Simulation summary

When Ru4Rh5 [No. 139] is calculated with DFT (r2SCAN), the width of hyperbolic range is 0.00 eV and the mean interband ε2 from 800 to 2500 nm is 119.

We ran DFT (r2SCAN) on RuIr2 [I4/mmm] and found that its states at the Fermi level per eV per atom of its element (Ru 4d) is 0.86 and its states at the Fermi level per eV per atom of its element (Ir 5d) is 0.72.

We ran r2SCAN+U on SrMnF6 [R-3m] and found that its magnetic moment is 0.38 μB/atom.

We ran DFT (r2SCAN) on NiRh2Sn4 [No. 12] and found that its reflectance (450 nm) is 49 %, its reflectance (550 nm) is 52 %, its reflectance (633 nm) is 56 % and its reflectance (650 nm) is 56 %.